Computed values

Formula & Symmetry & Functional & Result & experimental value \\
\hline
Sr2Fe2O5 & Ima2 & r2SCAN+U & maximum on-site magnetic moment 3.89 Bohr magnetons; saturation magnetization 0.00 T; energy gain of the FM state over the most stable alternative spin configuration -238.4 meV per magnetic atom & Sr2Fe2O5 (Pnma): ordered moment 4.5 μB (for Fe, 77 K) \\
Mn$_2$OF$_2$ & C2/c, no. 15 & r2SCAN+U & magnetization M 0.00 μB/atom & - \\